Computed values

crystal, space group, system, method, remark, result
K2Li2HfSe4, "C2/m, no. 12", "(010) facet, 4.0 Å slab", N12-SX, doubtful: it includes the strain energy of another functional's geometry, surface energy 0.26 J/m²
Sn4SbAs2, "I-42m, no. 121", "(101) facet, 5.2 Å slab", PET-OMat-S (machine-learned potential), -, surface energy 0.36 J/m²
ordered Cd0.5Zn0.5S0.8Te0.2, "P1, no. 1", "Sb substituting for Cd (Sb_Cd) (site 5 of 5), on 1 of 10 sublattice sites", DD-r²SCANH, -, calculated gap between filled and empty levels 1.279 eV; net spin moment of the cell 1 μB; largest spin moment on one atom 0.319 μB
Zr5CuSb3, "P63/mcm, no. 193", "neutral Sb-on-Cu antisite (Sb_Cu), 36-atom cell, μ_i = μ_i(pure element)", SevenNet-0 (machine-learned potential), -, formation energy -0.49 eV